r²SCAN run on tetragonal Sc2Pd2In [P4/mbm] finished: reflectivity at 450 nm = 50 %, reflectivity at 550 nm = 52 %, reflectivity at 633 nm = 57 %, reflectivity at 650 nm = 59 %
r²SCAN run on orthorhombic ZrCuSi [Pnma] finished: reflectivity at 450 nm = 46 %, reflectivity at 550 nm = 49 %, reflectivity at 633 nm = 49 %, reflectivity at 650 nm = 49 %
r²SCAN run on orthorhombic Mg3GaSn2 [Cmmm] finished: reflectivity at 450 nm = 80 %, reflectivity at 550 nm = 77 %, reflectivity at 633 nm = 74 %, reflectivity at 650 nm = 73 %
r²SCAN run on orthorhombic La2Pd4In5 [Fmmm] finished: reflectivity at 450 nm = 44 %, reflectivity at 550 nm = 48 %, reflectivity at 633 nm = 56 %, reflectivity at 650 nm = 57 %
r²SCAN run on orthorhombic YAg6In6 [Immm] finished: reflectivity at 450 nm = 69 %, reflectivity at 550 nm = 68 %, reflectivity at 633 nm = 69 %, reflectivity at 650 nm = 68 %
r²SCAN run on orthorhombic Mg2Ag3Al [Cmmm] finished: reflectivity at 450 nm = 76 %, reflectivity at 550 nm = 67 %, reflectivity at 633 nm = 63 %, reflectivity at 650 nm = 62 %
r2SCAN+U+rVV10 run on rhombohedral TlVF2 [R-3m] finished: reflectivity at 450 nm = 62 %, reflectivity at 550 nm = 60 %, reflectivity at 633 nm = 59 %, reflectivity at 650 nm = 59 %
r²SCAN run on tetragonal BaMgGaGe2 [I-4m2] finished: reflectivity at 450 nm = 59 %, reflectivity at 550 nm = 53 %, reflectivity at 633 nm = 46 %, reflectivity at 650 nm = 45 %